pristine InP (110) facet, O atom (in ClMoO2; bonded to Mo, and to In of the surface; one of 2 alike) of the adsorbed product of the step MoO2Cl2 → MoO2Cl* + Cl*, adsorption density 0.68 nm⁻²
functional: r2SCAN+rVV10
remark: the product may have lower forms
internuclear distance of the oxygen-molybdenum bond: 1.72 Å
adsorbate–surface O–In bond length: 2.39 Å
vertical position with respect to the top non-H surface atom prior to adsorption: 0.9 Å

amorphous WO$_{3}$ slab with a surface OH density of 4.1 per nm², modeling the native oxide on tungsten, reaction MoO2(acac)2 → MoO2(acac)* + acac* (MoO2(acac)2 = bis(acetylacetonato)dioxomolybdenum), 1.46 nm² supercell, gas pressure 10 Pa
functional: transition-state theory on ωB97M-V//r2SCAN+rVV10
remark: r2SCAN+rVV10 missed its lab check on sticking probabilities; from a constrained structure, not a true saddle; one patch of a glass that a learned potential made; with estimated vibrations
log10 of the net rate per site in s⁻¹ at 150 °C, for this reaction in the absence of competing ones: -10.1
log10 of the net rate per site in s⁻¹ at 250 °C, for this reaction in the absence of competing ones: -8.8
log10 of the net rate per site in s⁻¹ at 350 °C, for this reaction in the absence of competing ones: -8.1
log10 of the net rate per site in s⁻¹ at 450 °C, for this reaction in the absence of competing ones: -7.6

C [Fd-3m], Ba on C's site, neutral, 1e20 defects/cm³
functional: HSE06 (partly with r2SCAN force constants) + T-matrix and Boltzmann transport
remark: the same calculation in r2SCAN missed its lab check; from a small supercell, whose images affect the defect strongly
defect contribution to the mean phonon scattering rate at 4 THz: 18 ns⁻¹
defect contribution to the mean phonon scattering rate at 6 THz: 500 ns⁻¹
defect contribution to the mean phonon scattering rate at 8 THz: 330 ns⁻¹
defect contribution to the mean phonon scattering rate at 12 THz: 73 ns⁻¹
defect contribution to the mean phonon scattering rate at 16 THz: 140 ns⁻¹
defect contribution to the mean phonon scattering rate at 24 THz: 180 ns⁻¹

Al$_{2}$O$_{3}$/4H-SiC(0001) interface, O atom (bonded to 1 C at 1.42 Å and 1 Al at 1.69 Å with an angle of 164°; 0.5 Å into the amorphous Al2O3 from the interface at the C face (000-1) of 4H-SiC) in a stack
functional: HSE06 ΔSCF
remark: atoms' shifts narrowly missed their lab check; one small model of the interface
O 1s XPS peak shift towards higher binding energy from the average position inside the amorphous Al$_{2}$O$_{3}$: -0.66 eV